{"formula": "step in which adsorbed CHCHCHCHCCHO and adsorbed O react to give adsorbed CCHCHCHCCHO and adsorbed OH on Ir(211)", "xc": "optB88-vdW//rev-vdW-DF2", "remark": "the same calculation in rev-vdW-DF2 missed its lab check; a much lower path may exist", "barrier height from the separately adsorbed reactants [eV]": 2.36}
{"formula": "*MoOCl4 + *SiCl3 → *MoOCl3 + *SiCl4 on Si-terminated Mo3Si(110)", "xc": "RPBE//rev-vdW-DF2", "barrier height from the separately adsorbed reactants [eV]": 1.06}
{"formula": "reaction Ir(acac)3* + H* → Ir(acac)2* + Hacac* on Al/Ir-terminated IrAl(110)", "case": "Hacac: acetylacetone (enol), acac: acetylacetonate", "xc": "r²SCAN+rVV10//rev-vdW-DF2", "remark": "the same calculation in rev-vdW-DF2 missed its lab check; the path may rise further; only an estimate, as no saddle converged", "barrier height from the separately adsorbed reactants [eV]": 1.06}
{"formula": "step HI* + Cl* → HCl* + I* on Mo(110) with a preadsorbed Cl coverage of 8.9 nm⁻²", "case": "simulation cell of 1.12 nm² in the surface plane", "xc": "rev-vdW-DF2", "remark": "this method missed its lab check on clean surfaces' barriers", "barrier height from the separately adsorbed reactants [eV]": 0.81}
{"formula": "reaction RhF* + H* → Rh* + HF* on Rh(111)", "xc": "rev-vdW-DF2", "remark": "this method missed its lab check; the saddle is only one stage's, and another may be higher; DFT didn't follow the whole path", "barrier height from the separately adsorbed reactants [eV]": 1.01}
{"formula": "TiBr4* + Al* -> TiBr3* + AlBr* step on the Al-terminated Al3Ti(110) slab", "xc": "optB88-vdW//rev-vdW-DF2", "remark": "the same calculation in rev-vdW-DF2 missed its lab check; the program warned about an electronic state", "barrier height from the separately adsorbed reactants [eV]": 0.54}
{"formula": "N(CH3)2* + H2O* → HN(CH3)2* + OH* on W(110)", "xc": "optB88-vdW//rev-vdW-DF2", "remark": "the same calculation in rev-vdW-DF2 missed its lab check", "barrier height from the separately adsorbed reactants [eV]": 0.40}
{"formula": "reaction TiBr4* + Si* → TiBr3* + SiBr* on Si-terminated C54-TiSi2(111) precovered with 8.8 Si per nm²", "case": "simulation cell of 1.36 nm² in the surface plane", "xc": "RPBE//rev-vdW-DF2", "barrier height from the separately adsorbed reactants [eV]": 1.06, "ΔE_a,app (covered − clean), with gas-phase reference states [eV]": 1.06}
{"formula": "BCl* + H* → HCl* + B* on Ru(0001)", "xc": "r²SCAN+rVV10//rev-vdW-DF2", "remark": "the same calculation in rev-vdW-DF2 missed its lab check; only an estimate, as no saddle converged", "barrier height from the separately adsorbed reactants [eV]": 2.13}
{"formula": "the reaction Al(CH3)2Cl* + ScBr3* → Al(CH3)2BrCl* + ScBr2* on Al/Sc-terminated Al3Sc(111)", "xc": "rev-vdW-DF2", "remark": "this method missed its lab check; a lower path, on which other bonds change too, may exist; only an estimate, as no saddle converged", "barrier height from the separately adsorbed reactants [eV]": 1.40}
{"formula": "MoO(OH)* + H* -> MoO* + H2O* step on the Si-terminated Mo5Si3(110) slab", "xc": "optB88-vdW//rev-vdW-DF2", "remark": "the same calculation in rev-vdW-DF2 missed its lab check; the saddle is only one stage's, and another may be higher; a lower path, on which other bonds change too, may exist; DFT didn't follow the whole path", "barrier height from the separately adsorbed reactants [eV]": 1.88}
{"formula": "elementary step NbF* + H* → Nb* + HF* on NbSi2(10-12) with Si termination", "xc": "optB88-vdW//rev-vdW-DF2", "remark": "the same calculation in rev-vdW-DF2 missed its lab check; only an estimate, as no saddle converged; the top lies below the separated reactants or products", "barrier height from the separately adsorbed reactants [eV]": 2.34}
{"formula": "reaction of adsorbed N,N'-dimethylacetamidinate with adsorbed H2O to give adsorbed N,N'-dimethylacetamidine and adsorbed OH on Cu(111)", "case": "HMe-amd: N,N'-dimethylacetamidine, Me-amd: N,N'-dimethylacetamidinate", "xc": "optB88-vdW//rev-vdW-DF2", "remark": "the same calculation in rev-vdW-DF2 missed its lab check", "barrier height from the separately adsorbed reactants [eV]": 0.11}
{"formula": "reaction SiCl* + H* → HCl* + Si* on Si-terminated MnP-type RhSi(011) (axes b < a < c)", "xc": "rev-vdW-DF2", "remark": "this method missed its lab check", "barrier height from the separately adsorbed reactants [eV]": 1.38}
{"formula": "Ti(C5H5)Cl3(ad) + Al(CH3)2Cl(ad) → Ti(C5H5)Cl2(ad) + Al(CH3)2Cl2(ad) on γ-TiAl(110) (Al-terminated)", "xc": "r²SCAN+rVV10//rev-vdW-DF2", "remark": "the same calculation in rev-vdW-DF2 missed its lab check; the energy of spin polarization is rev-vdW-DF2's; the program warned about an electronic state; a lower minimum lies just before the saddle; only an estimate, as no saddle converged; the slab's lower magnetic state isn't used; further bonds break past the saddle", "barrier height from the separately adsorbed reactants [eV]": 0.10}
{"formula": "reaction Ni(CH2CHCH2)(Cp)* + H* → Ni(CH2CHCH2)* + CpH* on Ni(111)", "xc": "optB88-vdW//rev-vdW-DF2", "remark": "the same calculation in rev-vdW-DF2 missed its lab check; the path may rise further; a lower path, on which other bonds change too, may exist; only an estimate, as no saddle converged", "barrier height from the separately adsorbed reactants [eV]": 0.49}